Calculated properties

With r2SCAN+rVV10, we obtain for a neutral Ga-on-Sc antisite defect (13-fold site) in hexagonal Ga2NiSc6 (No. 189) (27-site supercell, all Δμ = 0 relative to the elemental phases) a formation energy of 0.45 eV.
Calculations on a neutral Cu monovacancy in rhombohedral Cl4CuLi3 (No. 160) (32-site supercell, all Δμ = 0 relative to the elemental phases) with MS-B86bl (remark: doubtful: it includes the strain energy of another functional's geometry) yield a formation energy of -0.62 eV.
Calculations on a neutral Te-on-Zn antisite defect (next to 1 S and 3 Te) in orthorhombic SSeTe6Zn8 (No. 25) (32-site supercell, all Δμ = 0 relative to the elemental phases) with r2SCAN+D3(BJ) yield a formation energy of 3.49 eV.
Calculations on a neutral Sb monovacancy in hexagonal Au2Ga2Sb (No. 194) (30-site supercell, all Δμ = 0 relative to the elemental phases) with vdW-DF3-opt2 (remark: doubtful: it includes the strain energy of another functional's geometry) yield a formation energy of 0.66 eV.
Calculations on a neutral interstitial F atom in orthorhombic Cd6SSe2Te3 (No. 21) (24-site supercell, all Δμ = 0 relative to the elemental phases) with SevenNet-0 (machine-learned potential) yield a formation energy of -2.59 eV.
With DFT-PBEsol, we obtain for a neutral N monovacancy (next to 6 Ta) in trigonal CN2Ta2W (No. 156) (24-site supercell, all Δμ = 0 relative to the elemental phases) a formation energy of 4.85 eV.
With DFT-PBEsol, we obtain for a neutral N-on-C antisite defect (next to 6 Ta) in trigonal C2N3Ta4W (No. 156) (40-site supercell, all Δμ = 0 relative to the elemental phases) a formation energy of -2.09 eV.
Calculations on a neutral In vacancy in La3InO3 (C2/m) (28-atom cell, from the pure elements) with BEEF-vdW (remark: doubtful: it includes the strain energy of another functional's geometry) yield a formation energy of 1.77 eV.
Calculations on a neutral H interstitial in Ca2Pt4NiGe3 (P-4m2) (30-atom cell, from the pure elements) with DFT-PBEsol yield a formation energy of -0.22 eV.
Calculations on a neutral Pt vacancy (site 3 of 4) in V2Pt9Zn (P4/mmm) (48-atom cell, from the pure elements) with DFT-r2SCAN yield a formation energy of 1.72 eV.
With DFT-HSE06, we obtain for a neutral Li interstitial in La2NiTiO6 (R-3) (30-atom cell, from the pure elements) (remark: not the ground state; doubtful: it includes the strain energy of another functional's geometry) a formation energy of 2.42 eV.
Calculations on a neutral Ti-on-Nb antisite defect (site 1 of 3) in monoclinic Nb3Ti4 (No. 11) (Nb-rich environment, 28 atoms per supercell) with DFT-HSE06 (remark: doubtful: it includes the strain energy of another functional's geometry) yield a formation energy of -0.09 eV.
Calculations on a neutral Al monovacancy (site 2 of 4) in orthorhombic Al4RuTaTi2 (No. 25) (32-site supercell, all Δμ = 0 relative to the elemental phases) with DFT-PBEsol yield a formation energy of 2.78 eV.
With DFT-HSE06, we obtain for a neutral Ag vacancy (site 2 of 3) in Pt2Ag3 (P2/m) (30-atom cell, Pt-rich) (remark: doubtful: it includes the strain energy of another functional's geometry) a formation energy of 1.11 eV.
With DFT-PBEsol, we obtain for a neutral Co monovacancy (next to 6 Co, 1 Ni and 5 Pd) in monoclinic Co5Ni3Pd4 (No. 8) (36-site supercell, all Δμ = 0 relative to the elemental phases) a formation energy of 1.44 eV.
With MACE-MPA-0 (machine-learned potential), we obtain for a neutral Ni vacancy (site 3 of 3) in Ni3Si (I4/mmm) (32-atom cell, Ni-rich) a formation energy of 1.05 eV.
With DFT-r2SCAN, we obtain for a neutral Ga monovacancy (site 1 of 4) in monoclinic Al2As3Ga2Sb (No. 8) (48-site supercell, all Δμ = 0 relative to the elemental phases) (remark: doubtful) a formation energy of 3.72 eV.
Calculations on a neutral Ag monovacancy in tetragonal AgSc2Zr2 (No. 139) (25-site supercell, all Δμ = 0 relative to the elemental phases) with DFT-HSE06 (remark: doubtful: it includes the strain energy of another functional's geometry) yield a formation energy of 1.27 eV.
Calculations on a neutral La vacancy in LaNb2Al4 (I4/mmm) (28-atom cell, from the pure elements) with DFT-r2SCAN yield a formation energy of 2.97 eV.
With r2SCAN+D3(BJ)-ATM, we obtain for a neutral In vacancy (site 1 of 3) in ScIn6GaN8 (C2/m) (32-atom cell, from the pure elements) (remark: doubtful: it includes the strain energy of another functional's geometry) a formation energy of 5.28 eV.
Calculations on a neutral Ni monovacancy in hexagonal Ni2Pt3Y (No. 191) (36-site supercell, all Δμ = 0 relative to the elemental phases) with N12 (remark: doubtful: it includes the strain energy of another functional's geometry) yield a formation energy of 1.22 eV.
With PET-OMAD-S+D3(BJ) (machine-learned potential), we obtain for a neutral K monovacancy in monoclinic KRbSe5 (No. 8) (28-site supercell, all Δμ = 0 relative to the elemental phases) a formation energy of 2.92 eV.
Calculations on a neutral S monovacancy in orthorhombic GePdS (No. 29) (24-site supercell, all Δμ = 0 relative to the elemental phases) with TM (remark: doubtful: it includes the strain energy of another functional's geometry) yield a formation energy of 2.56 eV.
With DFT-PBEsol, we obtain for a neutral In-on-Ag antisite defect (site 3 of 3) in orthorhombic Ag3Au5In6Sn2 (No. 25) (32-site supercell, all Δμ = 0 relative to the elemental phases) (remark: doubtful) a formation energy of 0.26 eV.